* gas-phase DEA channel Sn(SiCl3)Cl3 + e⁻ → SnCl3⁻ + SiCl3: B2GP-PLYP-D3(BJ)//ωB97X-D3(BJ) (remark: not checked against measurements) thermochemical threshold energy at 0 K -1.47 eV
* β-Si3N4(0001) with 6.0 OH and 6.0 NH per nm², surface O atom (bonded to Si, and to Si of the adsorbate; accepting an H bond from N; level with the adsorbate-free surface's top heavy atom) beside the adsorbed product of the step O-H* + SiMe3(NMe2) → O-SiMe3* + HNMe2, coverage 0.67 per nm²: HSE06 ΔSCF on r2SCAN+rVV10 geometries (remark: its lab check passed, but had no case like this; the surface is metastable, as it has a lower form; the product may have lower forms) core-level O 1s binding energy (from the vacuum level of the adsorbate-free surface, calibrated to one measured line) 537.24 eV